Hf2CoGe2 (C2/m) / DFT-r2SCAN / elastic constant (C13): 84.5 GPa / elastic constant (C33): 237 GPa
tetragonal MoMn2PtN (P4/mmm) / r²SCAN + SOC / magnetic anisotropy constant: 4.01 MJ/m³ / magnetic anisotropy energy: 0.81 meV per magnetic atom
tetragonal AuZn4 (I4/m), Mössbauer signal from 197Au nuclei / DFT-r2SCAN / quadrupole splitting (Au): 0.49 mm/s / field gradient Vzz (Au): 4.67 ×10²¹ V/m² / field gradient's asymmetry (Au): 0.00
tetragonal BaGaAlSe4 (P4/nbm), conduction-band electrons / r²SCAN + SOC / highest power factor over relaxation time (300 K): 3.1 ×10¹⁰ W/(m K² s) / highest power factor over relaxation time (600 K): 12 ×10¹⁰ W/(m K² s)